First-principles data

With LDA + Kubo-Greenwood on PBEsol geometries, we obtain for randomly distributed Ni_Si substitutional defects in cubic nickel disilicide (NiSi2) (No. 225) (c = 12.1/100 per lattice site, or 18% relative to Si sites only, static ions, directional average) (remark: not checked against measurements) a residual resistivity of 64.6 μΩ cm and a residual resistivity per defect concentration of 5.3 μΩ cm per % of sites.
Calculations on randomly placed interstitial C atoms in Co (P63/mmc) (12.0 per 100 lattice sites, begun with parallel moments, atoms at rest, averaged over directions, two spin channels in parallel) with PBEsol + Kubo-Greenwood (remark: not checked against measurements; spin mixing could raise it; functionals differ widely on it) yield a residual resistivity of 46.6 μΩ cm and a residual resistivity per defect concentration of 3.9 μΩ cm per % of sites.
Calculations on a random distribution of silicon vacancies in orthorhombic dinickel silicide (Ni2Si) (No. 62) (c = 3.1/100 per lattice site, or 9% relative to Si sites only, static ions, directional average) with LDA + Kubo-Greenwood on PBEsol geometries (remark: not checked against measurements; the extrapolation to zero broadening is over 20% unsure) yield a residual resistivity of 60.5 μΩ cm and a residual resistivity per defect concentration of 19 μΩ cm per % of sites.
With LDA + Kubo-Greenwood on PBEsol geometries, we obtain for randomly distributed Si_Ta substitutional defects in trigonal tantalum heminitride (Ta2N) (No. 164) (c = 12.1/100 per lattice site, or 18% relative to Ta sites only, static ions, directional average) (remark: not checked against measurements; the lattice partly rebuilt itself on relaxing; a cell changed shape, which a film might not allow) a residual resistivity of 120 μΩ cm and a residual resistivity per defect concentration of 9.9 μΩ cm per % of sites.